Simulation summary

| Compound | Space group | System | Functional | Remark | Result |
|---|---|---|---|---|---|
| orthorhombic Cs2PdS2 | Immm | - | DFT (PBEsol) | doubtful | CBM effective mass 1.11 m0 |
| rhombohedral Sb2SSe2 | R-3m | 2D sheet, number of layers: 2 | DFT-LDA | - | ionization potential 5.53 eV |
| Pd2Au2Al | I4/mmm | (101) surface, 8.6 Å film | DFT-LDA | - | DOS within ~0.2 eV of EF 0.346 states/eV per atom |
| perovskite SrHfS3 | Pnma | (100) surface, 3.5 Å film | DFT (PBEsol) | - | surface energy σ 1.01 J m-2 |
| tetragonal NbW6Mo | P4/mmm | - | r2SCAN meta-GGA | - | length of lattice vector a 4.498 Å; c-axis length 6.362 Å |
| GaGe2Sb | I-42d | (110) surface, 10.4 Å film | PBEsol+D3(BJ) | doubtful: it includes the strain energy of another functional's geometry | surface energy σ 0.99 J m-2 |
| Cd5S3Se2 | C2 | neutral S vacancy (site 2 of 2), 30-atom cell | HSE06 hybrid DFT | - | average outward displacement of the defect's nearest neighbors -0.242 Å; largest host-atom relaxation distance 0.582 Å |
| tetragonal MgCo2B2 | I4/mmm | Mg-site In, site fraction 1/5 | r2SCAN meta-GGA | - | ΔE_sub 1.23 eV |
| Cr3N2 | - | (0001) slab, thickness ~7 Å, O replacing the outermost N atoms | HSE06 hybrid DFT | - | DOS within ~0.2 eV of EF 0.664 states/eV per atom |
| trigonal Mg2PbF6 | P-31m | (11-20)-oriented surface, 10.6 Å slab | DFT-LDA | - | ionization potential 7.89 eV |
| trigonal Ti2Co4Al3 | P-3m1 | Al-site Si (14-fold site), site fraction 1/12 | HSE06 hybrid DFT | - | DOS within ~0.4 eV of EF 0.210 states/eV per atom; degree of spin polarisation around EF 75.47 %; net μ_spin per cell 21 μ_B; maximum local spin moment 1.719 μ_B |
| rhombohedral CdZn2S2Se | R3m | (11-20)-oriented surface, 5.9 Å slab | GW (G0W0@PBEsol) | - | computed direct band gap 3.882 eV |
| cubic Rb2LiCdF6 | Fm-3m | - | SevenNet-0 (machine-learned potential) | - | compression modulus 38 GPa |
| rhombohedral ordered Hg0.5Zn0.5S | R3m | (11-20)-oriented surface, 5.9 Å slab | DFT-LDA | doubtful: it includes the strain energy of another functional's geometry | surface energy σ 0.55 J m-2 |
| triclinic ordered NaInAs0.25P0.75 | P1 | - | HSE06 hybrid DFT | - | ΘD (elastic) 232.5 K |
| hexagonal Zr2TiAl3 | P6_3/mmc | (10-10)-oriented surface, 14.0 Å slab | HSE03 | - | computed energy gap 0.00 eV |
| ilmenite-type MgGeO3 | - | (10-11)-oriented surface, 12.3 Å slab | vdW-DF-cx | - | conduction band minimum below the vacuum level 3.42 eV |
| GaAlS2Se | Cm | neutral S vacancy (2-fold site), 30-atom cell, from the pure elements | HSE06 hybrid DFT | doubtful: it includes the strain energy of another functional's geometry | E_form 2.02 eV |
| tetragonal Co3Pt4Cu | P4/mmm | - | r²SCAN+rVV10 | - | magnetic moment 0.95 μB/atom |
| tetragonal Mo8Cr | I4/mmm | - | PET-OMat-S (machine-learned potential) | - | mean atomic volume 15.4 A^3/atom |
| BeCd3S4 | P-43m | Sb substituting for S, 1 in 16 | r²SCAN+rVV10 | doubtful: it includes the strain energy of another functional's geometry | ΔE_sub 3.31 eV |
| Ag3AuSe2 | I4132 | Mg substituting for Au, 1 in 4 | TPSS | doubtful: it includes the strain energy of another functional's geometry | ΔE_sub -0.79 eV |
| orthorhombic Ba2Mg4AgAuSi2 | Amm2 | - | DFT (PBEsol) | - | DOS within ~0.4 eV of EF 0.433 states/eV per atom; mixing enthalpy with respect to I4mm BaMg2AuSi and I4mm BaMg2AgSi -0.185 meV atom⁻¹ |
| cubic Fe2CoGe | F-43m | - | PBEsol+DMFT | - | largest persistent d-electron local moment in the paramagnet 2.459 μ_B; largest equal-time local magnetic moment of any d shell 2.684 μ_B |
| AgCuF6 | R-3 | - | r2SCAN meta-GGA | - | formation energy per atom -1.41 eV per atom |
| tetragonal LaSnO | P4/nmm | (100)-oriented surface, 6.1 Å slab | HSE06 hybrid DFT | - | DOS within ~0.2 eV of EF 0.127 states/eV per atom |
| CsK2ScP2O8 | P-3m1 | Sr substituting for K, 1 in 4 | DD-r²SCANH | doubtful | net μ_spin per cell 1 μ_B |
| tetragonal Ca2IrSn8 | P4/mmm | - | HISS | - | DOS within ~0.4 eV of EF 0.297 states/eV per atom |
| tetragonal Sc2Mn2CSi2 | I4/mmm | neutral Sc interstitial, cell size N_atoms = 35 | r²SCAN+rVV10 | - | DOS within ~0.4 eV of EF 0.629 states/eV per atom; degree of spin polarisation around EF 3.84 %; maximum local spin moment 1.153 μ_B |
| RhNbO4 | P2/c | (010) surface, 17.1 Å film | r²SCAN+D3(BJ) | - | surface energy σ 1.83 J m-2 |
| tetragonal FrAlGe | P4/nmm | - | r2SCAN meta-GGA | - | DOS within ~0.2 eV of EF 0.105 states/eV per atom |
| Ir6Al2B | - | (111) slab, approximately 9 Å thick, indexed in the ordered unit cell, with Cd on the outermost Al sites | HSEsol | - | DOS within ~0.2 eV of EF 0.604 states/eV per atom |